Calculated properties

Within PET-OMAD-S (machine-learned potential), the (10-10) surface of wurtzite GaN in P63mc (11.0 Å film) is found to have a surface formation energy of 1.71 J m⁻².